{"formula": "manganese(II) fluorosulfate (MnS₂O₆F₂)", "sg": "P3̄", "xc": "LDA+U+SOC", "magnetic moment [μB/atom]": 0.45}
{"formula": "NaFeO₆I", "sg": "P312", "case": "(112̄0) facet, 7.5 Å film", "xc": "vdW-DF2", "magnetic moment [μB/atom]": 0.22}
{"formula": "Ti6Ga2C", "sg": "Fm-3m", "case": "(111) surface, 14.0 Å film", "xc": "GGA-PBEsol", "remark": "doubtful", "magnetic moment [μB/atom]": 0.21}
{"formula": "CoO8Cl2", "sg": "R-3", "case": "sheet, 2 layers", "xc": "r2SCAN+rVV10", "magnetic moment [μB/atom]": 0.27}
{"formula": "MgLa₂VO₆", "sg": "R3̄", "case": "(112̄0) facet, 11.1 Å film", "xc": "HSE", "magnetic moment [μB/atom]": 0.10}
{"formula": "Co₂NiCu₃", "sg": "P3m1", "case": "(112̄0) facet, 7.4 Å film", "xc": "r²SCAN", "magnetic moment [μB/atom]": 0.73}
{"formula": "MnFe₄PtNi₂", "sg": "Cm", "case": "(010) facet, 5.4 Å film", "xc": "HSE", "magnetic moment [μB/atom]": 2.37}
{"formula": "chromium thiophosphate (CrPS₄)", "sg": "C2/m", "xc": "r2SCAN+rVV10", "magnetic moment [μB/atom]": 0.50}
{"formula": "CoPt5Cu4", "sg": "P4/mmm", "case": "(110) surface, 7.7 Å film", "xc": "r²SCAN", "magnetic moment [μB/atom]": 0.28}
{"formula": "FeCo₈Ni₃", "sg": "P3̄1m", "case": "(101̄0) facet, 11.1 Å film", "xc": "r2SCAN+rVV10", "magnetic moment [μB/atom]": 1.67}
{"formula": "Ca₂VO₄", "sg": "Pbam", "xc": "HSE", "magnetic moment [μB/atom]": 0.14}
{"formula": "NbCr₂Se₆", "sg": "C2/m", "xc": "OFR2", "magnetic moment [μB/atom]": 0.58}
{"formula": "FeCuO", "sg": "P4/nmm", "case": "freestanding sheet, 2 layers", "xc": "MVS", "remark": "not the ground state", "magnetic moment [μB/atom]": 1.33}
{"formula": "ZnCuSn₂O₆", "sg": "R3", "xc": "r²SCAN", "magnetic moment [μB/atom]": 0.10}
{"formula": "Sc₃Ti₃FeBiSb", "sg": "P6̄", "xc": "DFT-LDA", "magnetic moment [μB/atom]": 0.00}
{"formula": "Rh₂Ni₃", "sg": "Immm", "xc": "WC", "magnetic moment [μB/atom]": 0.57}